* CdZn₃Te₄ (P-43m, cubic), zinc on the cadmium site, at the chemical potential limit most favorable to the defect: r2SCAN+rVV10 with HSE06 band edges formation energy with Fermi level at valence band top (charge 0) -0.08 eV
* MgMn(CO3)2 (R-3), (01-12) surface, ending in half a plane of O over half a plane of C2O2, half a plane of O and MgMn, from the bulk band edges: r2SCAN+U ionization energy 7.19 eV
* AsTeS3 (P21/c), (011) surface, ending in S over Te: r2SCAN+rVV10 tensile surface stress averaged over directions 0.8 N/m
* HfPtAl (P-62m), (0001) surface, ending in Pt2Al3 over Hf3Pt: r2SCAN work function 4.83 eV
* Mg₂Mo₃O₈ (P6₃mc, hexagonal), dysprosium-on-magnesium substitution, Wyckoff position 2b at (1/3, 2/3, 0.39), growth conditions that minimize the defect formation energy: r2SCAN with HSE06 band edges (remark: further charges may be stable) formation energy with Fermi level at valence band top (charge +1) -0.68 eV
* SrCaZnP2 (Cmc21), Sr vacancy: r2SCAN with HSE06 band edges transition level above valence band (0/-2) 0.20 eV, transition level below conduction band (0/-2) 0.81 eV
* Mg(AsF6)2 (P-1): HSE06 calculated layer band gap 7.93 eV
* Zr₂Ga₃ (Fdd2, orthorhombic), (010) facet, top layer Ga, then Zr: r2SCAN work function 4.32 eV
* D022 TaPd₃, (001) facet, top layer TaPd, then 2 Pd: r2SCAN work function 4.90 eV
* NiAl3 (Pnma), neutral Al vacancy, site 4c at 0.49 0.25 0.92, Al-rich: r2SCAN unrelaxed formation energy 1.88 eV, change of net moment 0.0 μB
* Ag₂MgGeS₄ (I-4, tetragonal), lithium-on-magnesium substitution: r2SCAN with HSE06 band edges (remark: further charges may be stable) unpaired electrons (charge 0) 1, unpaired electrons (charge -1) 0.00
* tetragonal LaOF, native fluorine interstitial: r2SCAN with HSE06 band edges (remark: further charges may be stable) zero phonon line (electron capture at charge 0) 5.25 eV, relaxation energy (electron capture at charge 0) 1.70 eV, mean phonon energy (electron capture at charge 0) 49 meV, lower bound on the Huang Rhys factor (electron capture at charge 0) 34.9, classical barrier to nonradiative capture (electron capture at charge 0) 1.84 eV, emission peak if radiative (electron capture at charge 0) 3.54 eV